Calculated properties

When WMo in No. 65 (uniaxially strained by +1% along [001]) is calculated with EAM (force field), the lowest optical phonon at the zone centre (negative if imaginary) is 145.4 cm⁻¹.
We ran PBE+D3 on InTe in No. 160 and found that its lowest optical phonon at the zone centre (negative if imaginary) is 35.88 cm⁻¹.
When CuAu-I GaAlAs2 is calculated with PET-MAD-S 1.6 (machine-learned potential), the lowest optical phonon at the zone centre (negative if imaginary) is 91.76 cm⁻¹.
When LiAlO2 in I41/amd is calculated with PBEsol, the lowest optical phonon at the zone centre (negative if imaginary) is 187.4 cm⁻¹, the mean electronic relative permittivity is 3.213, the long-wavelength refractive index (mean over directions) is 1.793 and the birefringence (extraordinary less ordinary index) is 0.011. In experiments on LiAlO2 (phase not stated), the refractive index is 1.6223 (at 589 nm, middle principal value).
We ran rigid-ion Morse (force field) on ScAlO3 in Cm and found that its lowest optical phonon at the zone centre (negative if imaginary) is -27.42 cm⁻¹.
We ran PBEsol on InAl2Sb3 in P3m1 (+0.5% uniaxial strain along [0001]) and found that its lowest optical phonon at the zone centre (negative if imaginary) is 35.75 cm⁻¹.
We ran MACE-MPA-0+D3(BJ) (machine-learned potential) on In2GeSnO7 in No. 8 and found that its lowest optical phonon at the zone centre (negative if imaginary) is 77.44 cm⁻¹.
We ran PBE on LiBaAs in No. 187 (-2.4% (0001) biaxial strain) and found that its lowest optical phonon at the zone centre (negative if imaginary) is 81.63 cm⁻¹.
We ran SevenNet-0 (machine-learned potential) on BaLaAlO4 in No. 107 (fixed SrLaAlO4 cell) and found that its lowest optical phonon at the zone centre (negative if imaginary) is 108.0 cm⁻¹.
We ran r2SCAN on CdMg2Bi2 in No. 164 and found that its lowest optical phonon at the zone centre (negative if imaginary) is 48.37 cm⁻¹.
We ran r2SCAN on hcp Ag in No. 194 and found that its lowest optical phonon at the zone centre (negative if imaginary) is 68.99 cm⁻¹.
When epsilon-FeSi is calculated with PET-MAD-S 1.6+D3(BJ) (machine-learned potential), the lowest optical phonon at the zone centre (negative if imaginary) is 210.6 cm⁻¹.